First-principles data

Crystal & Symmetry & Functional & Result \\
\hline
orthorhombic calcium metavanadate & C222 & r²SCAN & mean Bader basin volume (Ca) 12.6 Å³; mean Bader basin volume (V) 7.5 Å³; mean Bader basin volume (O) 15.8 Å³ \\
hexagonal PdAu$_{15}$ & P-6m2 & r²SCAN & mean Bader basin volume (Pd) 15.6 Å³; mean Bader basin volume (Au) 17.5 Å³ \\
CaHfIr2 & P4/mmm & r²SCAN & mean Bader basin volume (Ca) 12.4 Å³; mean Bader basin volume (Hf) 11.8 Å³; mean Bader basin volume (Ir) 25.0 Å³ \\
trigonal BaTa$_2$Se$_6$ & P-31m & r²SCAN+rVV10 & mean Bader basin volume (Ba) 29.3 Å³; mean Bader basin volume (Ta) 13.4 Å³; mean Bader basin volume (Se) 34.7 Å³ \\
tetragonal Mg$_2$IrPt$_9$ & P4/mmm & r²SCAN & mean Bader basin volume (Mg) 4.9 Å³; mean Bader basin volume (Ir) 14.9 Å³; mean Bader basin volume (Pt) 17.4 Å³ \\
monoclinic C$_{15}$H$_{11}$Br$_2$MnN$_3$ & C2/c & r²SCAN+rVV10 & mean Bader basin volume (Mn) 12.6 Å³; mean Bader basin volume (C) 10.0 Å³; mean Bader basin volume (N) 13.5 Å³; mean Bader basin volume (H) 6.1 Å³; mean Bader basin volume (Br) 42.6 Å³ \\
triclinic AsPS$_4$ & P-1 & r²SCAN+rVV10 & mean Bader basin volume (As) 18.3 Å³; mean Bader basin volume (P) 9.8 Å³; mean Bader basin volume (S) 29.3 Å³ \\
tetragonal CeFe2Ge2 & I4/mmm, tetragonal & r²SCAN & mean Bader basin volume (Ce) 20.1 Å³; mean Bader basin volume (Fe) 13.9 Å³; mean Bader basin volume (Ge) 20.0 Å³ \\
rhombohedral GdAB & R32 & r²SCAN & mean Bader basin volume (Gd) 14.1 Å³; mean Bader basin volume (Al) 3.2 Å³; mean Bader basin volume (B) 1.4 Å³; mean Bader basin volume (O) 12.7 Å³ \\
tetragonal Cu$_{12}$Zn$_3$Ge & P4/mmm & r²SCAN & mean Bader basin volume (Cu) 11.9 Å³; mean Bader basin volume (Zn) 11.7 Å³; mean Bader basin volume (Ge) 14.6 Å³ \\
hexagonal La$_5$MgSn$_3$ & P6$_3$/mcm & r²SCAN & mean Bader basin volume (La) 27.2 Å³; mean Bader basin volume (Mg) 24.5 Å³; mean Bader basin volume (Sn) 42.3 Å³ \\
monoclinic Rb$_3$VO$_3$Se & P2$_1$/m & r²SCAN & mean Bader basin volume (Rb) 27.6 Å³; mean Bader basin volume (V) 8.4 Å³; mean Bader basin volume (O) 19.3 Å³; mean Bader basin volume (Se) 43.2 Å³ \\
orthorhombic Sc$_6$Au$_5$In & Immm & r²SCAN & mean Bader basin volume (Sc) 11.3 Å³; mean Bader basin volume (Au) 28.8 Å³; mean Bader basin volume (In) 26.0 Å³ \\
monoclinic potassium hexabromostannate & - & r²SCAN+rVV10 & mean Bader basin volume (K) 22.1 Å³; mean Bader basin volume (Sn) 14.5 Å³; mean Bader basin volume (Br) 38.1 Å³ \\
rhombohedral Ni$_2$Fe$_3$W(PO$_4$)$_6$ & R3 & r²SCAN+U & mean Bader basin volume (Ni) 10.4 Å³; mean Bader basin volume (Fe) 7.4 Å³; mean Bader basin volume (W) 9.8 Å³; mean Bader basin volume (P) 2.8 Å³; mean Bader basin volume (O) 15.0 Å³ \\
orthorhombic BaLaAsO & Pmc2$_1$ & r²SCAN+rVV10 & mean Bader basin volume (Ba) 31.3 Å³; mean Bader basin volume (La) 22.3 Å³; mean Bader basin volume (As) 46.2 Å³; mean Bader basin volume (O) 18.1 Å³ \\
BaRh3Si6 & Cmcm & r²SCAN & mean Bader basin volume (Ba) 25.6 Å³; mean Bader basin volume (Rh) 18.5 Å³; mean Bader basin volume (Si) 15.7 Å³ \\
triclinic BaAg$_2$SnTeS$_3$ & P1 & r²SCAN+rVV10 & mean Bader basin volume (Ag) 21.9 Å³; mean Bader basin volume (Ba) 27.3 Å³; mean Bader basin volume (Sn) 18.7 Å³; mean Bader basin volume (Te) 37.9 Å³; mean Bader basin volume (S) 28.8 Å³ \\
KH3Se2O6 & Pbcn & r²SCAN+rVV10 & mean Bader basin volume (K) 18.9 Å³; mean Bader basin volume (H) 1.3 Å³; mean Bader basin volume (Se) 15.3 Å³; mean Bader basin volume (O) 16.2 Å³ \\
monoclinic FePd$_8$Ga$_2$ & C2/m & r²SCAN & mean Bader basin volume (Fe) 11.2 Å³; mean Bader basin volume (Pd) 15.9 Å³; mean Bader basin volume (Ga) 11.2 Å³ \\
Péligot's salt (KCrO$_3$Cl) & - & r²SCAN & mean Bader basin volume (K) 19.9 Å³; mean Bader basin volume (Cr) 7.7 Å³; mean Bader basin volume (Cl) 33.5 Å³; mean Bader basin volume (O) 17.6 Å³ \\
rhombohedral Cs$_8$HI$_4$Br$_3$ & R-3m & r²SCAN+rVV10 & mean Bader basin volume (Cs) 42.3 Å³; mean Bader basin volume (H) 29.3 Å³; mean Bader basin volume (I) 63.0 Å³; mean Bader basin volume (Br) 48.4 Å³ \\
tetragonal Y$_4$P$_3$S & I4/mmm & r²SCAN & mean Bader basin volume (Y) 15.0 Å³; mean Bader basin volume (P) 30.6 Å³; mean Bader basin volume (S) 27.7 Å³ \\
monoclinic Ti$_2$Nb$_6$Rh & C2/m & r²SCAN & mean Bader basin volume (Ti) 11.7 Å³; mean Bader basin volume (Nb) 18.2 Å³; mean Bader basin volume (Rh) 22.1 Å³ \\